Computed values

the reaction CH3CH2CH2CH* → CH3CH2CH2C* + H* on Ru(10-15) was studied in rev-vdW-DF2 (remark: this method missed its lab check), where its activation barrier from the adsorbed reactant equals 0.08 eV.
CH3CH(CH3)OH(a) → CH3CH(CH2)OH(a) + H(a) on the Mo(110) facet was studied in r2SCAN+rVV10//rev-vdW-DF2 (remark: the same calculation in rev-vdW-DF2 missed its lab check), where its activation barrier from the adsorbed reactant equals 0.69 eV and its energy of the transition state relative to the gas-phase reactant equals -0.50 eV.